Computed values

Formula	Space group	Theory	Remark	Energy of mixing from WAlO4 and WAlS4 in the Cmmm structure [meV/atom]
W2Al2S5O3	Imm2	HSE06	doubtful: the cell and its end members may not have kept one structure	61.76
W2Al2S7O	Imm2	rev-vdW-DF2	doubtful: it includes the strain energy of another functional's geometry	36.85